Computed values

transition-state theory on r2SCAN+rVV10 (no better than guessing on published processes) gives the initial uptake of MoOCl4 with no inhibitor on bare Mo(110) versus 4H-SiC(0001), with one H on each top Si atom (at 10 Pa precursor) (remark: this method missed its lab check on sticking probabilities; first steps on ideal surfaces, not a film's selectivity; the limits are for a further step that takes 1 s or no time; this approach missed its lab check on selectivity; uptake on Mo(110) may be too high) a lower limit of log10 of the uptake rate on Mo(110) over that on H-terminated SiC (550 °C) of 12.6 and a upper limit of log10 of the uptake rate on Mo(110) over that on H-terminated SiC (550 °C) of 15.5.